{"compound": "[Ni(HO2)(H2O2)(O2)(H2O)3] in water", "system": "octahedral, quartet, ligand bound by 2 O and 1 OH, protonated at O ×2 and coordinated O; ligand, in any protonation state: peroxide", "method": "ωB97M-V/SMD//B3LYP-D4 with no outer waters", "remark": "a ligand is largely a radical, so the oxidation state is only formal", "IAO charge on Ni [e]": 1.35, "intrinsic atomic orbital (IAO) charge of the H2O2 ligand [e]": -0.05, "intrinsic atomic orbital (IAO) charge of the O2 ligand [e]": -0.77, "intrinsic atomic orbital (IAO) charge of the HO2 ligand [e]": -0.69, "IAO charge per coordinated H2O (avg.) [e]": 0.05, "max q_IAO(H) [e]": 0.437}